Simulation summary

- F2 Hf2 N3 Sc2 (No. 166): r²SCAN D_calc 8.11 g cm⁻³, energy relative to the most stable decomposition products 69 meV atom⁻¹, E_coh 6.70 eV/atom, DOS at EF 0.29 per eV per atom